Simulation summary

## Rb2AsH in Cmcm, #63
r2SCAN+rVV10 results
effective mass of holes in the b direction: 1.4 m₀
hole effective mass along the c axis: 5.9 m₀
effective mass of holes in the a direction: 6.1 m₀

## LaAuGa2 in Cmcm, #63
r2SCAN results
elastic constant C44: 50.3 GPa
elastic constant C55: 36.3 GPa
elastic constant C66: 49.1 GPa

## SrLaB12 in Fm-3m, #225
r2SCAN results
cell volume per atom: 10.3 Å^3/atom

## GaAtCl in C2/m, #12
r2SCAN+rVV10 results
density of states effective mass for electrons: 0.72 m₀
N_C (300 K): 1.5e+19 per cm³
splitting between the lowest and second-lowest conduction bands: 1.06 eV
hole effective mass m_h*: 0.92 m₀
density-of-states mass m_d* for holes: 1.2 m₀
VB effective density of states at 300 K: 3.4e+19 per cm³

## Fe3ZnB2 in C2/m
r2SCAN results
maximum spin moment within an atomic sphere: 2.26 Bohr magnetons

## U2S3I2 in C2/m, #12
r2SCAN+rVV10 results
minimum U–S interatomic distance: 2.65 angstrom
minimum U–I interatomic distance: 3.17 angstrom

## PtAu2F8 in P-1, #2
HSE06 results
calculated minimum vertical gap between the valence and conduction bands: 1.42 eV
calculated E_g (with SOC): 1.41 eV
calculated lowest direct energy gap with spin–orbit effects: 1.45 eV

## SrCdP2O7 in P21/c
r2SCAN results
cell volume per atom: 13.7 Å^3/atom